Computed values

monoclinic Cl3Ti in C2/m, No. 12 by r²SCAN+U+rVV10 -> elastic constant (C44) 5.1 GPa, elastic constant (C55) 3.3 GPa, elastic constant (C66) 19.1 GPa, elastic constant (C15) 0.4 GPa, elastic constant (C25) -0.9 GPa, elastic constant (C35) -0.1 GPa
BiMn(AsO4)2 in I-4m2 by r²SCAN+U -> quadrupole coupling size (Mn) 16.3 MHz, highest NQR line (Mn) 4.90 MHz
tetragonal AlSnZn in P4/nmm, No. 129 by r2SCAN meta-GGA -> volume 19.4 Å³ per atom
monoclinic C12H15NO in P21, No. 4 by r²SCAN+rVV10 -> hole mass (at 5° from a) 2.9 m_e, hole mass (along b) 14 m_e, hole mass (at 5° from the normal to the ab plane) 20 m_e
monoclinic C4Ca3Ir in C2/m, No. 12 by r2SCAN meta-GGA -> plasma frequency 2.61 eV, rms Fermi velocity 4.18 ×10⁵ m/s, resistivity times mean free path 31.0 ×10⁻¹⁶ Ω m², lowest plasma frequency 1.30 eV, highest plasma frequency 3.26 eV, resistivity times mean free path along best axis 20.2 ×10⁻¹⁶ Ω m²
TiPd8Al2 in Immm by r2SCAN meta-GGA -> mean Bader basin volume (Ti) 9.6 Å³, mean Bader basin volume (Pd) 17.9 Å³, mean Bader basin volume (Al) 6.0 Å³
monoclinic Ca2InIr2Sn3 in Cm, No. 8 by r2SCAN meta-GGA -> plasma frequency 4.29 eV, rms Fermi velocity 6.35 ×10⁵ m/s, resistivity times mean free path 17.7 ×10⁻¹⁶ Ω m², lowest plasma frequency 3.58 eV, highest plasma frequency 5.06 eV, resistivity times mean free path along best axis 13.2 ×10⁻¹⁶ Ω m²
tetragonal B4NiTb in I4/mmm, No. 139 by r2SCAN meta-GGA -> nearest neighbours (B–B) 1.68 Å, nearest neighbours (Ni–B) 2.07 Å, nearest neighbours (Tb–B) 2.76 Å